Calculated properties

Si₄₀O₄₀N₁₈C₁₀H₁₄ model of amorphous SiOCN with 11 at.% hydrogen, reaction Si-N + HF → Si-F + H-N of one molecule with one Si-N bond, N bound to 3 Si is displaced from Si with 2 O and 2 N ligands, at a single representative 1.72 Å bond forming Si–N–Si angles of 118° and 118° by r²SCAN on r²SCAN+rVV10 geometries (remark: not checked against measurements; the glass is a bond-switching model) => energy of the molecule beside the bond before it reacts (relative to the free gas and the empty glass) -0.16 eV
amorphous ZrO₂ network, reaction Zr-O + NH3 → Zr-NH2 + H-O of one molecule with one Zr-O bond, single reaction site picked for a low TS: breaking bond 2.02 Å, first shell of attacked Zr 6 O, first shell of leaving O 3 Zr, angles to the bond at leaving atom 130° and 132° by PBE0-D3(BJ) on r²SCAN+rVV10 geometries (remark: not checked against measurements; a learned potential made the glass; other bonds change too; the search is unsure in glasses with a metal) => energy of the molecule beside the bond before it reacts (relative to the free gas and the empty glass) -0.25 eV
reduced-density amorphous SiO₂, reaction Si-O + H2O → Si-OH + H-O of one molecule with one Si-O bond, scission of a representative 1.63 Å bond, with 4 O around the attacked silicon and 2 Si subtending 127° at the leaving oxygen by r²SCAN on r²SCAN+rVV10 geometries (remark: not checked against measurements; the glass is a bond-switching model) => energy of the molecule beside the bond before it reacts (relative to the free gas and the empty glass) -0.33 eV
amorphous SiO2 with one OH group to six Si (modelled as Si36O75H6), reaction Si-O + HCl → Si-Cl + H-O of one molecule with one Si-O bond, at one 1.64 Å bond picked for a low transition state, with the attacked Si bonded to 4 O, and the leaving O to 2 Si at an angle of 125° to the bond by r²SCAN+rVV10 (remark: not checked against measurements; the glass is a bond-switching model) => energy of the molecule beside the bond before it reacts (relative to the free gas and the empty glass) -0.43 eV
borophosphosilicate glass with three B and two P to 14 Si (modelled as Si28B6P4O75), reaction B-O + H2 → B-H + H-O of one molecule with one B-O bond, at one 1.35 Å bond picked for a low transition state, with the attacked B bonded to 3 O, and the leaving O to 1 B and 1 Si at an angle of 134° to the bond by rev-vdW-DF2 on r²SCAN+rVV10 geometries (remark: not checked against measurements; the glass is a bond-switching model) => energy of the molecule beside the bond before it reacts (relative to the free gas and the empty glass) 0.20 eV
amorphous HfSiO4, reaction Si-O + H2O → Si-OH + H-O of one molecule with one Si-O bond, at one 1.62 Å bond picked as typical, with the attacked Si bonded to 4 O, and the leaving O to 2 Si at an angle of 133° to the bond by r²SCAN on r²SCAN+rVV10 geometries (remark: not checked against measurements; a learned potential made the glass; the search is unsure in glasses with a metal) => energy of the molecule beside the bond before it reacts (relative to the free gas and the empty glass) -0.23 eV
amorphous hydrogenated silicon carbonitride (a-SiCN:H) containing 39 at.% hydrogen (Si₃₆N₂₂C₂₈H₅₄ model), reaction Si-CH3 + H2O → Si-OH + CH4 of one molecule with one Si-CH3 bond, one bond chosen as representative, 1.86 Å long, coordination 2 N + 2 C at the attacked Si and 3 H + 1 Si at the leaving C, angles to the bond at that C 110°, 110°, 113° by PBE0-D3(BJ) on r²SCAN+rVV10 geometries (remark: not checked against measurements; the glass is a bond-switching model) => energy of the molecule beside the bond before it reacts (relative to the free gas and the empty glass) -0.47 eV
fluorinated silicate glass (SiOF) containing 7 at.% F (Si₃₆F₈O₆₈ cell), reaction Si-F + HF → Si-F + HF of one molecule with one Si-F bond, single representative site, d(Si–F) = 1.59 Å, attacked Si coordination: 1 F + 3 O, leaving F coordination: 1 Si by rev-vdW-DF2 on r²SCAN+rVV10 geometries (remark: not checked against measurements; the glass is a bond-switching model) => energy of the molecule beside the bond before it reacts (relative to the free gas and the empty glass) -0.44 eV
silicon-rich hydrogenated amorphous silicon nitride (SiN:H) with 13% H (modelled as Si52N56H16), reaction Si-N + H2 → Si-H + H-N of one molecule with one Si-N bond, at one 1.71 Å bond picked as typical, with the attacked Si bonded to 4 N, and the leaving N to 3 Si at angles of 105° and 117° to the bond by r²SCAN+rVV10 (remark: not checked against measurements; the glass is a bond-switching model) => energy of the molecule beside the bond before it reacts (relative to the free gas and the empty glass) -0.07 eV
organosilicate glass (SiCOH) with one methyl group to three Si (modelled as Si30C10O55H30), reaction Si-O + HF → Si-F + H-O of one molecule with one Si-O bond, at one 1.63 Å bond picked for a low product, with the attacked Si bonded to 3 O and 1 C, and the leaving O to 2 Si at an angle of 151° to the bond by PBE0-D3(BJ) on r²SCAN+rVV10 geometries (remark: not checked against measurements; the glass is a bond-switching model) => energy of the molecule beside the bond before it reacts (relative to the free gas and the empty glass) 0.01 eV
organosilicate glass (SiCOH) in porous form (methyl:Si = 2:3, cell formula Si₂₇C₁₈O₄₅H₅₄), reaction Si-O + HF → Si-F + H-O of one molecule with one Si-O bond, at a typical Si–O–Si linkage of 141°, breaking bond 1.62 Å, target Si bonded to 3 O and 1 C, leaving O to 2 Si by r²SCAN+rVV10 (remark: not checked against measurements; the glass is a bond-switching model) => energy of the molecule beside the bond before it reacts (relative to the free gas and the empty glass) -0.43 eV
P-doped silica glass (PSG, atomic P/Si = 1/8, Si₃₂P₄O₇₄ supercell), reaction P-O + HCl → P-Cl + H-O of one molecule with one P-O bond, one typical scissile bond of 1.57 Å, first coordination shell of the attacked P: 4 O, of the leaving O: 1 P and 1 Si subtending 122° by r²SCAN+rVV10 (remark: not checked against measurements; the glass is a bond-switching model) => energy of the molecule beside the bond before it reacts (relative to the free gas and the empty glass) -0.47 eV
bridged organosilica glass (SiCOH) with 25% CH₂ and 75% O bridges (simulated as Si₃₂C₁₆O₄₈H₃₂), reaction Si-C + H2O → Si-OH + H-C of one molecule with one Si-C bond, one bond chosen as representative, 1.87 Å long, coordination 2 O + 2 C at the attacked Si and 2 H + 2 Si at the leaving C, angles to the bond at that C 108°, 108°, 120° by r²SCAN+rVV10 (remark: not checked against measurements; the glass is a bond-switching model) => energy of the molecule beside the bond before it reacts (relative to the free gas and the empty glass) -0.43 eV
amorphous Hf2Si2O5N2, reaction Hf-O + H2O → Hf-OH + H-O of one molecule with one Hf-O bond, at one 1.89 Å bond picked as typical, with the attacked Hf bonded to 3 O and 2 N, and the leaving O to 1 Si and 1 Hf at an angle of 157° to the bond by r²SCAN+rVV10 (remark: not checked against measurements; a learned potential made the glass; the search is unsure in glasses with a metal) => energy of the molecule beside the bond before it reacts (relative to the free gas and the empty glass) -0.54 eV
a-SiC:H (42 at.% H, Si₄₀C₄₄H₆₀), reaction Si-CH3 + H2 → Si-H + CH4 of one molecule with one Si-CH3 bond, at one 1.89 Å bond picked for a low transition state, with the attacked Si bonded to 3 C and 1 Si, and the leaving C to 3 H and 1 Si at angles of 107°, 107° and 119° to the bond by rev-vdW-DF2 on r²SCAN+rVV10 geometries (remark: not checked against measurements; the glass is a bond-switching model) => energy of the molecule beside the bond before it reacts (relative to the free gas and the empty glass) 0.36 eV
amorphous TiSi₂O₆ network, reaction Ti-O + H2O → Ti-OH + H-O of one molecule with one Ti-O bond, attack at Ti with 4 O nearest neighbors, breaking a typical 1.79 Å bond to O, which has 1 Si and 1 Ti as neighbors and a bond angle of 165° by PBE0-D3(BJ) on r²SCAN+rVV10 geometries (remark: not checked against measurements; a learned potential made the glass; other bonds change too; the search is unsure in glasses with a metal; counted from a lower form of the glass) => energy of the molecule beside the bond before it reacts (relative to the free gas and the empty glass) -0.78 eV